Simulation summary

DFT (PBE) run on Pd8PI (P-4, No. 81) finished: electronic density of states near the Fermi level (within about 0.4 eV) = 0.535 states/eV per atom
DFT-LDA run on Ga6PNAs3Sb (P1, No. 1), Si atom occupying an As lattice site (site 3 of 3), 1/12 substitution finished: electronic density of states near the Fermi level (within about 0.4 eV) = 0.110 states/eV per atom
DFT (PBE) run on Ni3PdPt2Si3 (Amm2, No. 38) finished: electronic density of states near the Fermi level (within about 0.4 eV) = 0.271 states/eV per atom, energy of mixing ΔE_mix (reference states: Pd4Pt2Si3 and Ni4Pt2Si3, both in space group Amm2) = 50.85 meV atom⁻¹
PW91 run on HfAl3 (Fmmm, No. 69) finished: electronic density of states near the Fermi level (within about 0.4 eV) = 0.298 states/eV per atom
DFT (PBEsol) run on WCrB8 (C2/m, No. 12) finished: electronic density of states near the Fermi level (within about 0.4 eV) = 0.132 states/eV per atom
PBE+D3(BJ) run on NbW3S4Se4 (P3m1, No. 156), P atom occupying a Se lattice site (site 2 of 4), 8.33% P-doped finished: electronic density of states near the Fermi level (within about 0.4 eV) = 0.224 states/eV per atom
r2SCAN meta-GGA run on RbKAg8Te3Se3 (Pmm2, No. 25) finished: electronic density of states near the Fermi level (within about 0.4 eV) = 0.346 states/eV per atom
DFT (PBE) run on HfAl (P4/mmm, No. 123), Nb atom occupying a Hf lattice site, 25% Nb-doped finished: electronic density of states near the Fermi level (within about 0.4 eV) = 0.647 states/eV per atom